At the r2SCAN+rVV10 level, the (10-14) rhombohedral KSmS₂ surface (R-3m) (S termination above KSm) (remark: 4f levels left out) shows an occupied surface-state level above the bulk VBM of 0.13 eV and a mean in-plane tensile surface stress of 0.5 N/m.